Computed values

formula, system, theory, remark, result
InGaZnO₄ in the amorphous state, "O atom (neighbours Ga at 1.89 Å (which has 3 O), Zn at 1.99 Å (4 O), Zn at 2.04 Å (4 O), In at 2.25 Å (5 O); 2.82 Å from the defect) at an O vacancy holding one H (charge 0; as H on metal; the missing O was bonded to 1 In, 1 Ga and 2 Zn; nearest metals Ga at 2.0 Å, Zn at 2.2 Å, In at 2.3 Å, Zn at 2.4 Å and In at 3.5 Å)", HSE06 on r2SCAN geometries, a learned potential made the glass; it may ionize in a larger cell; this form is never the stable one in HSE06, integrated s spin density within the atom's PAW sphere 0.016 electrons; p-orbital spin population in the atom's PAW sphere 0.055 electrons
amorphous In-Ga-Zn-O (In:Ga:Zn = 2:3:1), "O atom (neighbours Ga at 1.89 Å (which has 5 O), Zn at 2.11 Å (4 O), In at 2.11 Å (4 O), Zn at 2.13 Å (4 O); 3.5 Å from the defect) at an O vacancy holding one H (charge 0; as H on metal; the missing O was bonded to 1 In, 1 Ga and 1 Zn; nearest metals Ga at 1.9 Å, Zn at 2.0 Å, In at 2.1 Å, In at 3.2 Å and In at 3.2 Å)", r2SCAN, a learned potential made the glass; it may ionize in a larger cell; this form is never the stable one in HSE06, integrated s spin density within the atom's PAW sphere 0.004 electrons; p-orbital spin population in the atom's PAW sphere 0.046 electrons
amorphous Ga-Zn-O with Ga:Zn = 1:5, "Ga atom (neighbours O at 1.80, 1.83 and 1.89 Å; H at 1.58 Å; nearest metal Zn at 2.82 Å; 1.58 Å from the defect) at an O vacancy holding one H (charge 0; as H on metal; the missing O was bonded to 2 Ga and 1 Zn; nearest metals Ga at 1.8 Å, Ga at 1.8 Å, Zn at 1.9 Å, Zn at 3.3 Å and Zn at 3.4 Å)", HSE06 on r2SCAN geometries, a learned potential made the glass; it may ionize in a larger cell; this form is never the stable one in HSE06, integrated s spin density within the atom's PAW sphere 0.001 electrons; p-orbital spin population in the atom's PAW sphere 0.007 electrons; d-projected spin population within the atomic PAW sphere 0.009 electrons